DFT results

According to PBEsol on HSE06 geometries, an O_i-P_C pair in 4H-silicon carbide (polytype: 4H, site: C (k), charge: 0, electron spin: 1/2, defect point group: ~C1) (remark: this charge is never the stable one; probably depends on the cell's size; sensitive to the k-mesh) has a N↑ − N↓ summed over all C atoms of 0.30 electrons, a N↑ − N↓ summed over all O atoms of 0.02 electrons, a N↑ − N↓ summed over all P atoms of 0.06 electrons and a N↑ − N↓ summed over all Si atoms of 0.63 electrons.